First-principles data

## B4 Rh4 Th1 in P42/nmc
DFT (r2SCAN) results
average DOS within approximately ±0.4 eV of the Fermi level: 0.389 states/eV per atom

## Ba1 La2 Mg1 Sr8 in Imm2
DFT (r2SCAN) results
mean Mg–neighbor distance (12 nearest neighbors): 4.021 Å

## C2 K1 Rb1 in Pnma, (010) surface, 5.7 Å thick film
DFT (r2SCAN) results
valence band maximum below the vacuum level: 3.45 eV

## Al2 Hf2 Pt1 in P4/mbm, Zn-on-Al substitution, substituted fraction x = 1/16
DFT (r2SCAN) results
ΔE_sub: 0.72 eV

## Co1 S2 Ti6 in P31m, neutral vacant S site, relative to the pure elements, supercell of 27 atoms
hybrid DFT (HSE06) results
remark: doubtful: it includes the strain energy of another functional's geometry
defect formation enthalpy ΔHf: 5.40 eV

## Heusler TiCo2Si, (110) surface, 4.0 Å thick film
PBEsol+DMFT results
largest long-lived d-shell local moment in the paramagnetic state: 0.169 Bohr magnetons
largest equal-time local magnetic moment of any d shell: 1.595 Bohr magnetons
effective mass enhancement: 1.323

## Ag1 Fe2 Pd6 in C2/m
DFT (r2SCAN) results
total magnetic moment per atom: 0.91 μB per atom

## LiSr4B3N6 in Im-3m, neutral Sr vacancy, 28-atom cell
DFT (r2SCAN) results
calculated largest gap near EF: 2.560 eV
calculated energy gap between occupied and unoccupied states: 0.000 eV

## In1 Pa1 Ru2 in I4/mmm, Sn-on-In substitution, 25% Sn-doped, under -0.8% (001) epitaxial strain
DFT-PBEsol results
length of lattice vector a: 4.630 Å
c: 6.786 Å
mean distance between the dopant and its 8 nearest neighbours: 2.836 Å
ΔV/V (per-atom volumes): 1.249 %

## 15R-ZnS in R3m, Bi-on-Zn substitution (site 4 of 5), substituted fraction x = 1/15
r2SCAN+rVV10 results
ΔE_sub: 3.42 eV

## As2 O6 Pd1 in P-31m, (11-20) surface, 7.3 Å thick film
DFT-PBEsol results
valence band maximum below the vacuum level: 6.53 eV

## Mn3 Ta1 Ti2 in P4/mmm, (110) surface, 8.4 Å thick film
WC results
remark: doubtful
electron work function: 4.20 eV

## Al1 Li1 O2 in I41/amd, (110) surface, 6.9 Å thick film
rigid-ion Morse (force field) results
surface formation energy: 2.45 J m⁻²

## A15 Ta3Sn
HSEsol results
average DOS within approximately ±0.4 eV of the Fermi level: 0.781 states/eV per atom

## epsilon-FeSi-type NiSi, Ru-on-Si substitution, substituted fraction x = 1/16
DFT (r2SCAN) results
ΔE_sub: -1.32 eV

## Ir2RhSn4 in P1
SevenNet-0 (machine-learned potential) results
mixing energy relative to Rh3Sn4 and Ir3Sn4 in the C2/m structure: -3.341 meV atom⁻¹

## Hf3Zr3NbN8 in R-3m, neutral Zr vacancy, 30-atom cell
DFT-PBEsol results
average DOS within approximately ±0.4 eV of the Fermi level: 0.219 states/eV per atom

## Pd8CuIn2, (100) film, about 13 Å thick (on the ordered crystal's own axes), with Ga for the outermost In
DFT-PBEsol results
average DOS within approximately ±0.2 eV of the Fermi level: 0.598 states/eV per atom

## Al5 Co2 Ni2 Ru1 in P4mm, (110) surface, 8.2 Å thick film
DFT-PBEsol results
mean distance to the closest neighbouring atom: 2.424 Å
slab thickness between the outermost nuclei: 6.329 Å
shortest interatomic distance d_min: 2.341 Å

## Br1 Cl3 Co1 Cu1 in P1
DFT (LDA) results
total magnetic moment per atom: 0.67 μB per atom

## As1 Co1 Hf1 in Pnma
DFT-PBEsol results
ΔEf: -0.89 eV atom⁻¹

## perovskite KTaO3
DFT (LDA) results
calculated largest gap near EF: 2.036 eV
calculated energy gap between occupied and unoccupied states: 2.036 eV
experimental value: band gap = 3.5 eV (perovskite)

## Au2 Pd1 in R-3m, (10-11) surface, 8.6 Å thick film
SG4 results
electron work function: 5.00 eV

## Co3 Si1 in P63/mmc, Mo-on-Co substitution, substituted fraction x = 1/18
DFT (LDA) results
average DOS within approximately ±0.4 eV of the Fermi level: 1.278 states/eV per atom